DFT results

In2Sb2TeSe5 (space group Pm) / HISS (remark: doubtful: it includes the strain energy of another functional's geometry) / mixing energy relative to InSbTe3 and InSbSe3 in the R3m structure 21.05 meV atom⁻¹